Within PBEsol, In3Ga2Sb5 [C2] (remark: doubtful) is found to have a shear modulus (VRH average) of 20.22 GPa, a Young's modulus E in the Hill approximation of 52.92 GPa, an isotropic Poisson ratio (VRH) of 0.309, a Vickers hardness HV from an empirical formula of 3.053 GPa, a polycrystalline longitudinal sound velocity of 3.595 km/s and a S-wave velocity of the polycrystalline material of 1.891 km/s. Within revPBE, the orthorhombic Pb4 Se1 Sn1 Te4(100) surface [Imm2] (4.6 Å thick film) is found to have an electron affinity χ of 3.24 eV. orthorhombic Ba1 O6 Sr1 Ti1 Zr1 [Pmmm] was studied in r²SCAN, where its mass per unit volume equals 5.672 g/cm3, its average nearest-neighbour interatomic distance equals 2.169 angstrom, its a equals 4.090 angstrom, its b lattice parameter equals 5.735 angstrom, its unit cell dimension c equals 5.741 angstrom and its Ba–neighbour distance averaged over the 12 closest atoms equals 2.889 angstrom. Within PBE, a neutral Hf vacancy (site 4 of 5) in Hf7ZrC4N4 [Fmm2] (32-atom cell, from the pure elements) (remark: doubtful: it includes the strain energy of another functional's geometry) is found to have a ΔEf of 4.97 eV.